DFT results

r2SCAN meta-GGA predicts that the γ-line for a rigid shift of 1/3[-12-10] on the (10-10) plane of elemental ruthenium (space group P6_3/mmc) (compressed by 3% perpendicular to the plane, with the work term for that constant stress included) (remark: not checked against measurements) has a γ_usf with in-plane atomic positions held fixed and relaxation along the plane normal of 1606 mJ/m², a fraction of the full slip at which the generalized stacking fault energy peaks, relaxed only along the normal of 0.46 and an ideal shear strength (atoms relaxed only normal to the slip plane) of 22.91 GPa.